Calculated properties

Ti5RhCo4 (space group P4/mmm), (101) surface, 11.5 Å film; r2SCAN (remark: doubtful: it includes the strain energy of another functional's geometry); surface energy: 2.74 J/m2
orthorhombic ordered PbSe0.6Te0.4 (space group Immm), neutral Va_Pb defect (site 3 of 3), calculated in a cell of 30 atoms; r2SCAN; mean outward NN displacement Δr around the defect: 0.018 Å; maximum host-atom displacement: 0.164 Å
MnGaSn, (001) film, about 12 Å thick, with Ge for the outermost Sn; PBEsol; magnetization M: 0.92 μB per atom
monoclinic Zr2RhAu6(001) (space group C2/m), 18.7 Å thick film; r2SCAN; work function: 4.69 eV
Pt2Cu5 (space group C2/c); PBEsol (remark: without LO-TO splitting); highest Γ-point phonon frequency: 242 cm^-1
NbMo3S4Se4 (space group Cm); r2SCAN+D3(BJ); DOS near EF (about ±0.4 eV): 0.295 states/eV per atom
orthorhombic BaAgSi (space group Immm); r2SCAN; ΔEf: -0.37 eV/atom
LaIr2CoAl4 (space group R-3m), Ru substituting for Ir, 1 in 8; r2SCAN; substitution energy: 1.01 eV